Tl₃YNp₂Te₆ [C2/m, no. 12] | r²SCAN+rVV10 | valence-band effective DOS at 300 K 3.1e+18 per cm³ | energy separation to the next valence band of the same spin 0.38 eV | absolute energy difference between the majority- and minority-spin VBMs 0.27 eV
TaTe₂ [C2/m, no. 12] | r²SCAN+rVV10 | mean atoms-in-molecules (AIM) basin volume for Ta 15.6 Å3 | mean atoms-in-molecules (AIM) basin volume for Te 33.5 Å3
ordered Hf₀.₃₇₅Zr₀.₅Ti₀.₁₂₅ [Pmm2, no. 25] | r²SCAN | E_f 0.07 eV atom⁻¹
PbV₆O₁₁ [C2/m, no. 12] | r²SCAN+U | μ_0M_s 0.60 T | spin polarisation P(E_F) 100 %
AgCSO₃F₃ [R3̄, no. 148] | r²SCAN+rVV10 | V_zz at the Ag nucleus -5.24 ×10²¹ V/m² | silver electric field gradient (EFG) asymmetry parameter 0.00 | V_zz at the C nucleus -2.98 ×10²¹ V/m² | carbon electric field gradient (EFG) asymmetry parameter 0.00 | V_zz at the S nucleus -0.58 ×10²¹ V/m² | sulfur electric field gradient (EFG) asymmetry parameter 0.00
Ba₂CdUS₆ [C2/m, no. 12] | r²SCAN+rVV10 | number of electrons in occupied 5p states per Ba atom 6.0 | band center ε_5p − E_VBM of occupied Ba states -12.20 eV | number of electrons in occupied 4d states per Cd atom 10 | band center ε_4d − E_VBM of occupied Cd states -7.77 eV | number of electrons in occupied 6d states per U atom 3.0 | number of electrons in occupied 5f states per U atom 2.8
HfTi₃N [Pmn2₁, no. 31] | r²SCAN | bulk modulus K 143 GPa
ZrNi2Si2 [I4/mmm] | r²SCAN | V_zz at the Zr nucleus 0.72 ×10²¹ V/m² | zirconium electric field gradient (EFG) asymmetry parameter 0.00 | abs(C_Q) for Zr 3.08 MHz | highest-frequency Zr NQR line 0.924 MHz | V_zz at the Ni nucleus 0.44 ×10²¹ V/m² | nickel electric field gradient (EFG) asymmetry parameter 0.00
RbAgCrO₄ [P31c, no. 159] | r²SCAN+SOC | spin-orbit-induced spin splitting in the valence band 1 meV | spin splitting Δ_CB 1 meV
HgGa2Te2S2 [C2] | r²SCAN+rVV10 | calculated lowest direct bandgap 1.15 eV | calculated SOC-corrected band gap 0.99 eV
RbHgSe [Pmm2, no. 25] | HSE06 | calculated band gap E_g 2.39 eV
KCuOsBr₆ [P312, no. 149] | r²SCAN+rVV10 | modulus of the Cu atomic spin moment with SO coupling 0.31 μB | modulus of the Os atomic spin moment with SO coupling 0.85 μB | net spin moment μ_S from a spin-orbit calculation 1.85 μB per formula unit